Calculated properties

NbNi₂Si₂ [I4/mmm], (001) surface
functional: RPBE
H adsorption energy (RPBE): -0.49 eV
O adsorption energy (RPBE): -0.56 eV
RPBE adsorption energy of H relative to that of O: 0.07 eV

Pd₅Cu₁₀Sn₃ [I4mm], (001) surface
functional: RPBE
H adsorption energy (RPBE): 0.42 eV